Simulation summary

r2SCAN gives BiS$_{2}$Ti [No. 187] (applied [11$\bar{2}$0]–[0001] shear of +1.8%) an average nearest-neighbor distance of 2.554 Å, a min. Bi–1NN distance of 2.826 Å and a longest center-to-vertex distance in the Bi coordination polyhedron of 2.826 Å.